{"compound": "Mg3CdTe4", "space_group": "P-43m, #215", "system": "Li on the Cd site (Li_Cd)", "method": "r2SCAN+rVV10 with HSE06 band edges", "remark": "further charges may be stable", "PL FWHM (300 K, electron capture, initial charge 0) [eV]": 0.41}
{"compound": "cubic perovskite SrSiO3", "system": "N on the O site (N_O)", "method": "r2SCAN with HSE06 band edges", "PL FWHM (300 K, electron capture, initial charge 0) [eV]": 0.78}
{"compound": "orthorhombic Zr3N4", "system": "interstitial N (N_i)", "method": "r2SCAN with HSE06 band edges", "remark": "further charges may be stable", "PL FWHM (300 K, electron capture, initial charge 0) [eV]": 0.48}
{"compound": "gamma-Y2Si2O7", "space_group": "P21/c, #14", "system": "As on the Si site (As_Si)", "method": "r2SCAN with HSE06 band edges", "photoluminescence linewidth at 300 K for recombination of a valence-band hole with the defect in charge state -1 [eV]": 0.80}
{"compound": "Cs3Tb2DyS6", "space_group": "C2/m, #12", "system": "Cs-on-Tb antisite defect (Cs_Tb)", "method": "r2SCAN+rVV10 with HSE06 band edges", "remark": "further charges may be stable", "PL FWHM (300 K, electron capture, initial charge -1) [eV]": 0.39}
{"compound": "orthorhombic SiAs2", "space_group": "Pbam", "system": "O on As's site, site 4g at 0.17 0.29 0", "method": "r2SCAN+rVV10 with HSE06 band edges", "photoluminescence linewidth at 300 K for recombination of a valence-band hole with the defect in charge state -1 [eV]": 0.30}
{"compound": "Mg2AsN3", "space_group": "Cmc21, #36", "system": "As-on-Mg antisite defect (As_Mg)", "method": "r2SCAN with HSE06 band edges", "remark": "further charges may be stable", "PL FWHM (300 K, electron capture, initial charge +3) [eV]": 0.68}
{"compound": "ferroelectric LiTaO3", "system": "O vacancy (V_O)", "method": "DD-RSH-CAM", "remark": "further charges may be stable", "photoluminescence linewidth at 300 K for recombination of a valence-band hole with the defect in charge state +1 [eV]": 0.73}